| crystal | system | method | work function [eV] |
|---|---|---|---|
| C15 SrRh2 (100) surface | top layer Sr, then 2 Rh | r²SCAN | 2.46 |